{"compound": "slab model of the orthorhombic Pca21 ZrO₂ (111) surface (free-standing, 5 cation layers)", "system": "polar axis c, at +3% biaxial strain, with 1 × (OH⁻ added on the positive face and H⁺ added on the negative face) per 49 Å² cell", "method": "r²SCAN+rVV10", "remark": "not checked against measurements", "effective coordination number in cation layer 1, counted from the positively polarized surface": 5.7, "effective coordination number in cation layer 2, counted from the positively polarized surface": 6.5, "effective coordination number in cation layer 3, counted from the positively polarized surface": 6.5, "effective coordination number in cation layer 4, counted from the positively polarized surface": 6.5, "effective coordination number in cation layer 5, counted from the positively polarized surface": 5.5}
{"compound": "Al(acac)(CH₃)/Ru(0001)", "system": "acac: acetylacetonate", "method": "rev-vdW-DF2", "smallest bond length between Al of the adsorbate and Ru of the surface [angstrom]": 2.67, "smallest bond length between C of the adsorbate and Ru of the surface [angstrom]": 2.23, "smallest bond length between O of the adsorbate and Ru of the surface [angstrom]": 2.12, "d(Al–C) in the adsorbate [angstrom]": 1.96, "longest C–C bond in the adsorbed species [angstrom]": 1.52, "d_max(Al-O) within the adsorbate [angstrom]": 1.85}
{"compound": "Σ61 (11 1 0)[001] symmetric tilt grain boundary in bcc Ta", "method": "r2SCAN", "remark": "not checked against measurements", "reversible work of separation into plain, relaxed crystal faces [J m⁻²]": 4.55, "W_sep (perfect crystal, cleaved on the boundary planes) [J m⁻²]": 5.49}
{"compound": "Ti/Al(111) (single adatom)", "method": "transition-state theory on RPBE with r²SCAN+rVV10's prefactor", "remark": "the same calculation in r2SCAN+rVV10 missed its lab check on barriers; only a scale, as the barrier is under 3 kT", "adatom hop rate per path along the easy diffusion direction at 400 °C [s⁻¹]": 2.2e+11}